Calculated properties

DFT-r2SCAN run on As diffusion in fcc Rh (bulk) (remark: this method missed its lab check) finished: energy of the substitutional As above the most stable state of As there = 0.00 eV, energy of the pair of substitutional As and a vacancy on Rh sites above the most stable state of As there = 1.42 eV